First-principles data

DFT-HSE06 gives a (11-20)-oriented surface of Hf2PSe (R3m) (thickness t = 7.2 Å) a DOS within ~0.2 eV of E_F of 0.271 states/eV per atom.

DFT-r2SCAN predicts that a (1 0 0)-oriented surface of Fe2Pd8Ag (C2/m) (thickness t = 13.2 Å) has a DOS within ~0.2 eV of E_F of 0.562 states/eV per atom and a degree of spin polarisation around E_F of -44.45 %.

HSE12s gives a (0001)-oriented surface of Ta2Mo3 (R-3m) (thickness t = 4.6 Å) a DOS within ~0.2 eV of E_F of 0.853 states/eV per atom.

DFT-PBEsol gives TaMo2S6 (Cm) a DOS within ~0.2 eV of E_F of 0.305 states/eV per atom.

DFT-r2SCAN predicts that a (100) slab of MoB (molybdenum monoboride) (thickness of about 8 Å, with substitution of the outermost Mo by Ta) has a DOS within ~0.2 eV of E_F of 0.588 states/eV per atom.

DFT-PBEsol gives a (110) film of Ta2AuAl (about 8 Å thick, with Ga for the outermost Al) a DOS within ~0.2 eV of E_F of 0.807 states/eV per atom.

DFT (LDA) gives a (100) film of CaScTaIr2 (about 9 Å thick) a DOS within ~0.2 eV of E_F of 0.802 states/eV per atom.

DFT-PBEsol gives a (1 1 0)-oriented surface of Ba3MgAg2 (P4/mmm) (thickness t = 8.6 Å) (remark: doubtful) a DOS within ~0.2 eV of E_F of 1.071 states/eV per atom.